Computed values

GaP, point defect V_P, net spin moment: 0 μB for charge +1, 1 μB for charge 0 / HISS (remark: one charge is never the lowest (negative U); one vibration describes it poorly; such values missed their lab check) / Huang–Rhys factor S for relaxation in charge state +1 from the geometry of charge state 0: 50 / ħΩ (charge +1, +1/0 configuration coordinate): 10 meV / Huang–Rhys factor S for relaxation in charge state 0 from the geometry of charge state +1: 35 / ħΩ (charge 0, +1/0 configuration coordinate): 10 meV / FWHM at 0 K of the luminescence from electron capture by a centre of charge +1: 0.11 eV / PL band width W(0 K) for hole capture by the 0 state: 0.15 eV
near-surface diffusion of atomic H into the Ru(10-11) slab, 10.6 hydrogen adatoms per square nanometer (7 per cell), all left on the surface but the most weakly bound, which moves from its best buried site no deeper than 2.15 Å to its best site 2.15 to 4.3 Å deep / r²SCAN+rVV10 on rescaled rev-vdW-DF2 geometries (remark: not checked against measurements) / overall activation energy (no ZPE): 0.72 eV
S-covered TiN(100) at a coverage of 8.4 S atoms/nm², starting from the clean surface, reaction 1/2 S2(g) → S(surface), simulation cell with a 0.71 nm² cross-section parallel to the surface / rev-vdW-DF2//r²SCAN+rVV10 (remark: not checked against measurements; a rebuilt layer, which a real surface needn't reach; the slab may be too thin) / coverage-averaged reaction energy, 0 → this coverage: -1.15 eV / mean reaction energy between 5.6 nm⁻² and this coverage: -0.85 eV
Si-doped rocksalt Zn0.67Mg0.33O with Si on 2.08% of cation sites and charge-compensating cation vacancies on 2.08%, zero pressure, one Zn30Mg16SiO48 SQS / r2SCAN (remark: the same calculation in r2SCAN+rVV10 missed its lab check) / relative energy with respect to the wurtzite phase: 38.8 meV per formula unit
monoclinic Ga2O3, F_O-Be_Ga, global-minimum configuration found for each charge state / HSE06 (remark: not checked against measurements) / formation energy change ΔE_form of the defect in charge state 0 for a -1.5% hydrostatic change in cell volume: -104 meV / formation energy change ΔE_form of the defect in charge state 0 for a +1.5% hydrostatic change in cell volume: 95 meV / strain-induced shift in formation energy under -2% in-plane biaxial strain on (001), charge state q = 0: -354 meV / strain-induced shift in formation energy under +2% in-plane biaxial strain on (001), charge state q = 0: 327 meV / change in defect formation energy at -1% strain under uniaxial stress along [100], charge state 0: -39 meV / change in defect formation energy at +1% strain under uniaxial stress along [100], charge state 0: 38 meV
monoclinic HfO2 in P2_1/c, Mg_Hf-C_O, charge 0, spin 1, on the O site with 3 Hf at a mean 2.08 Å, about C1 symmetry, nucleus: O with 1 C at 1.33 Å, 1 Mg at 2.15 Å and 2 Hf at 2.18 to 2.73 Å, 1.33 Å from the atom with the most spin / HSE06 (remark: the ground state is unsure) / ¹⁷O A-tensor eigenvalue of smallest magnitude: 10.6 MHz / intermediate-magnitude principal value of the ¹⁷O hyperfine tensor: -21.7 MHz / ¹⁷O HFC principal value A_ii (greatest in magnitude): -31.8 MHz / core-polarisation term of the isotropic ¹⁷O HFCC: 19.6 MHz
gaseous RuH2Cl2, name: dichlorodihydridoruthenium / binary-encounter-Bethe (BEB) theory on Hartree-Fock orbitals with an ωB97M-V threshold (remark: not checked against measurements) / electron-impact ionisation rate coefficient for Maxwellian electrons at kT = 2 eV: 1.6e-16 m³/s / electron-impact ionisation rate coefficient for Maxwellian electrons at kT = 3 eV: 1.7e-15 m³/s
hydrogen-passivated silicon (110) surface, neutral Ga atom on Si's site, calculated in a cell of 1.25 square nanometers / RPBE//r²SCAN+rVV10 (remark: r2SCAN+rVV10 missed its lab check) / segregation energy from the sixth atomic layer to the top atomic layer (negative if favourable): 0.35 eV / segregation energy from the sixth atomic layer to the second atomic layer (negative if favourable): 0.06 eV / segregation energy from the sixth atomic layer to the third atomic layer (negative if favourable): 0.02 eV / segregation energy from the sixth atomic layer to the fourth atomic layer (negative if favourable): -0.01 eV / segregation energy from the sixth atomic layer to the top atomic layer, with that site's H gone to the gas as ½ H2 (negative if favourable): -0.23 eV
amorphous SiO2 with 4.1 OH per nm², reaction O-H* + O-SiI3* → (O)2SiI2* + HI (later ligand exchange; following O-H* + SiI4 → O-SiI3* + HI; the grafted Si is bonded to one O of the surface), 1.45 nm² cell / r²SCAN+rVV10 (remark: this method missed its lab check on barriers; one patch of a glass that a learned potential made) / E_act: 1.30 eV / ΔE‡_rev (adsorbed products): 1.24 eV
ZrB2 in P6/mmm, interstitial O diffusion, highest saddle point for diffusion in the (001) plane, O coordinated by 2 B / r2SCAN / q_Bader(O): -1.62 e / QTAIM atomic basin volume of O: 8.5 Å3
hydroxylated hexagonal La2O3(0001) surface with 10.0 OH/nm², reaction OH* + phenol → OPh* + H2O (surface group's replacement), cell cross-section 1.20 nm² parallel to the surface / HSE06-D3(BJ)//r²SCAN+rVV10 (remark: not checked against measurements; the product isn't quite the equation's) / E(separated products) − E(separated reactants): -0.79 eV / E_rxn with the gaseous product still adsorbed, relative to the separated reactants: -1.47 eV / energy required to desorb the gaseous product: 0.68 eV
gas-phase protolysis of the aluminum complex Al(CH3CH(CH3)O)(CH3)2 by N2H4 to give Al(CH3CH(CH3)O)(NH2NH)(CH3) + CH4 / CCSD(T)//ωB97X-D3(BJ) / enthalpy of reaction at 298 K: -97.1 kJ/mol
ZrF4 in amorphous form, reaction Zr* + 4 F* + 3 Sn(acac)2(g) → Zr vacancy + ZrF(acac)3(g) + 3 SnF(acac)(g) at a top Zr atom (originally bonded to 6 F), simulation cell with a 1.39 nm² cross-section parallel to the surface / HSE06-D3(BJ)//r²SCAN+rVV10 (remark: r2SCAN+rVV10 missed its lab check on which materials etch; one site of one small amorphous model) / overall reaction energy, normalized per atom removed: 1.91 eV
a-InGaO (In:Ga = 2:1), O atom (neighbours Ga at 1.80 Å (which has 4 O), Ga at 1.85 Å (4 O), In at 2.24 Å (6 O); 1.92 Å from the defect) at an O vacancy (charge +2; the missing O was bonded to 3 Ga; nearest metals Ga at 2.2 Å, Ga at 2.5 Å, Ga at 2.6 Å, Ga at 2.8 Å and Ga at 3.1 Å) / HSE06 ΔSCF on r²SCAN geometries (remark: not checked against measurements; a learned potential made the glass; the structure isn't a minimum in HSE06; without the cell's charged background, about 0.2 eV higher per unit of positive charge) / ΔBE(O 1s) relative to the O mean in the defect-free film: 0.59 eV
Ti3SiC2 in P6_3/mmc, Ag diffusing by the vacancy mechanism, on the Si sublattice, in a pair with one Si vacancy / PBEsol on r²SCAN geometries (remark: not checked against measurements) / binding energy of the solute–vacancy pair (positive values mean binding): 0.00 eV
(2×1) Si(001) with H termination everywhere else, band of the twist of GeH2 bonded to two Ge (one mode per cell) at the reacting site after the step Ge2H6(g) → Ge2H5* + H* (at the two atoms of one dimer (bare Ge and bare Ge)), cell covering 2.4 square nanometres / r²SCAN+rVV10 (remark: not checked against measurements; the product may have lower forms) / out-of-plane IR intensity per cell: 11 km/mol